DFT results

bare Ir(111), ordered monolayer of the thiol C12H10S (R-SH → RS* + ½ H2, R = biphenyl-4-yl), 3.93 molecules per nm², 2 per cell
functional: rev-vdW-DF2
remark: not checked against measurements; a thicker slab probably binds a little more strongly
reaction energy per molecule relative to the uncoated surface and gas-phase molecules (negative = favorable): -2.27 eV
areal reaction energy ΔE/A (uncoated surface and gas as reference, ΔE < 0 favorable): -8.9 eV/nm²

FSG (SiOF) with 7 at.% F (modeled as Si36F8O68), reaction Si-F + H2S → Si-SH + HF of one molecule with one Si-F bond, at one 1.58 Å bond picked for a low transition state and for a low product, with the attacked Si bonded to 1 F and 3 O, and the leaving F to 1 Si
functional: PBE0-D3(BJ) on r2SCAN+rVV10 geometries
remark: the glass is a bond-switching model
theoretical Eg (Γ point, unreacted cell without the molecule): 8.45 eV
theoretical zone-center band gap of the supercell with the intact molecule next to the reaction site: 6.02 eV
theoretical zone-centre energy gap of the cell at the reaction's saddle point: 8.14 eV
theoretical Γ-point band gap of the product supercell: 6.75 eV

monoclinic HfO2, Sr–W complex (Sr(Hf)–W(Hf)), charge -1, spin 1/2, about C1 symmetry, nucleus: W with 7 O at 1.88 to 2.23 Å, part of the defect and with the most spin
functional: HSE
remark: transition-metal guests' couplings missed their lab check; much of the isotropic part may be the PAW potential's error; the PAW potential made test molecules' isotropic parts too large; the orbital term is left out, and may be large; the isotropic part lacks core polarization; in a test radical the isotropic part was over 25% off the all-electron value
¹⁸³W isotropic hyperfine coupling constant: -178 MHz

amorphous indium zinc oxide with an atomic In:Zn ratio of 5:1, In atom (neighbours O at 2.03, 2.18, 2.22, 2.24, 2.24 and 2.32 Å; nearest metal In at 3.19 Å; 2.56 Å from the defect) at interstitial H (charge +1; as a hydroxyl; nearest metals Zn at 2.5 Å, In at 2.6 Å, In at 2.7 Å, In at 2.9 Å and In at 3.1 Å)
functional: r2SCAN ΔSCF
remark: not checked against measurements; a learned potential made the glass; without the cell's charged background, about 0.2 eV higher per unit of positive charge
In 3d binding energy relative to the average for indium in the defect-free film: -0.18 eV

a-In–Ga–Zn–O with cation ratio In:Ga:Zn = 2:1:1, Zn atom (neighbours O at 1.94, 1.96, 1.98 and 2.01 Å; nearest metal Zn at 2.77 Å), defect-free, quenched sample 8
functional: LAK ΔSCF on r2SCAN geometries
remark: not checked against measurements; a learned potential made the glass
Zn 2p binding energy relative to the average for zinc in the defect-free film: -0.35 eV

Co impurity at the coincidence interface of (111)-oriented Cu and (110)-oriented Mo, one solute atom per 1.11 nm², matched at 10:8 surface cells, rotated by 5.3°, Mo strained by 0.3% and -1.7%
functional: r²SCAN
remark: not checked against measurements; an idealized interface, with no sites tried inside the Mo; the conductor would break within itself first
ΔE_seg (free surface) for a solute moving from a bulk Cu substitutional site onto the Cu fracture surface, negative if bound: 0.01 eV

chlorinated α-Al2O3 (0001) surface with 5.1 terminal Cl and 5.1 bridging OH per nm², reaction O-H* + AlCl3 → O-AlCl2* + HCl (first ligand exchange), 1.37 nm² cell
functional: transition-state theory on r2SCAN+rVV10
remark: this method missed its lab check on barriers; a higher saddle may lie on the way
log10 of the number of barrier crossings per second per free site from the gas at 1 Torr and 100 °C: -14.1
log10 of the number of barrier crossings per second per free site from the gas at 1 Torr and 200 °C: -11.2
log10 of the number of barrier crossings per second per free site from the gas at 1 Torr and 300 °C: -9.3
log10 of the number of barrier crossings per second per free site from the gas at 1 Torr and 400 °C: -8.0
log10(kf/s⁻¹) at 100 °C starting from the adsorbed pre-reaction complex: -11.3
log10(kf/s⁻¹) at 200 °C starting from the adsorbed pre-reaction complex: -6.6

diamond (C), Sn–C complex (Sn(C)–C(i)), charge -1, Cs symmetry, local vibrational mode: the 5th highest of 5 found about its light atoms, mostly of atoms other than the defect's C
functional: r²SCAN
remark: the defect has a further local mode, which wasn't calculated
fraction of the mode's kinetic energy on one C atom 1.39 Å from the defect C atom: 0.26
fraction of the mode's kinetic energy on one C atom 1.37 Å from the defect C atom: 0.14
fraction of the mode's kinetic energy on one C atom 1.32 Å from the defect C atom: 0.11
largest single-atom fractional contribution to the kinetic energy of the mode among 3 nearby carbon atoms: 0.11
squared amplitude of the normalised mass-weighted eigenvector on a nearby C atom (2nd largest value among 3 such atoms): 0.07
fraction of the mode's kinetic energy localized on the defect's C atom: 0.04